Calculated properties

With PET-MAD-S 1.6 (machine-learned potential), we obtain for Sn5GeSi3C (Cm) (remark: without LO-TO splitting) a highest-frequency Γ mode without LO–TO splitting of 561 1/cm.